{"formula": "tetragonal BaAuAl2Ge", "sg": "No. 107", "xc": "DFT (LDA)", "enthalpy of formation [eV/atom]": -0.62}
{"formula": "orthorhombic ordered Cd0.25Mg0.75Te0.25S0.25Se0.5", "sg": "No. 38", "xc": "SevenNet-0 (machine-learned potential)", "enthalpy of formation [eV/atom]": -1.04}
{"formula": "monoclinic Zn3Al3Sb2AsSe3", "sg": "No. 8", "xc": "DFT (LDA)", "enthalpy of formation [eV/atom]": -0.47}
{"formula": "Ga2AlPN2", "sg": "P3m1", "xc": "WC", "remark": "doubtful: it includes the strain energy of another functional's geometry", "enthalpy of formation [eV/atom]": -0.39}
{"formula": "monoclinic scandium orthoniobate (ScNbO4)", "sg": "No. 14", "xc": "DFT (r2SCAN)", "enthalpy of formation [eV/atom]": -3.33}
{"formula": "triclinic InAl2Ga3N6", "sg": "No. 1", "xc": "r²SCAN+D3(BJ)", "enthalpy of formation [eV/atom]": -0.92}
{"formula": "orthorhombic Hf4PdAg", "sg": "No. 65", "xc": "DFT (r2SCAN)", "enthalpy of formation [eV/atom]": -0.30}
{"formula": "tetragonal BeZn4S5", "sg": "No. 119", "xc": "PET-OMAD-S (machine-learned potential)", "enthalpy of formation [eV/atom]": -0.87}
{"formula": "VNi6In", "sg": "P4/mmm", "xc": "hybrid DFT (HSE06)", "remark": "doubtful: it includes the strain energy of another functional's geometry", "enthalpy of formation [eV/atom]": -0.11}
{"formula": "NbNiGe", "sg": "P4/nmm", "xc": "hybrid DFT (HSE06)", "remark": "doubtful: it includes the strain energy of another functional's geometry", "enthalpy of formation [eV/atom]": -0.52}
{"formula": "tetragonal MoNiCu2", "sg": "No. 99", "xc": "hybrid DFT (HSE06)", "remark": "doubtful: it includes the strain energy of another functional's geometry", "enthalpy of formation [eV/atom]": 0.17}
{"formula": "cubic Ir4Mg3In5", "sg": "No. 215", "xc": "DFT (PBEsol)", "enthalpy of formation [eV/atom]": -0.15}